DFT results

Formula, Symmetry, System, Theory, Remark, Calculated min. direct gap [eV]
francium indium oxide FrInO2, I-42d, -2% uniaxial strain along [100], HSE06, -, 3.159
ClF3, Cmc21, -, r2SCAN+D3(BJ), doubtful: it relaxed to a cell whose proportions differ from the given one's by over 8%, 3.366
Mg5S3SeTe, Imm2, -, GGA-PBEsol, -, 1.867
potassium nitride KN3, R-3m, -, DD-PBE0, -, 8.055